DFT results

Compound & Space group & Case & Functional & Result \\
\hline
Rh2Sn & Pnma & -1% uniaxial strain along [010] & r2SCAN & longest center-to-vertex distance in the Sn coordination polyhedron 2.934 Å; mean transverse strain ε_trans 0.432 % \\
ordered Sn0.5625Si0.4375 & Cmm2 & -1.6% biaxial strain parallel to (001) & PBEsol & longest center-to-vertex distance in the Sn coordination polyhedron 2.764 Å; lattice strain perpendicular to the (001) planes 1.472 % \\
ordered Sn0.5Ge0.5 & I212121 & -0.8% biaxial strain parallel to (001) & PBEsol & longest center-to-vertex distance in the Sn coordination polyhedron 2.779 Å; lattice strain perpendicular to the (001) planes 0.748 % \\
WSnO5 & Pmn21 & uniaxial strain ∥ [100]: +1.5% & PBE & longest center-to-vertex distance in the Sn coordination polyhedron 2.128 Å; mean transverse strain ε_trans -0.485 % \\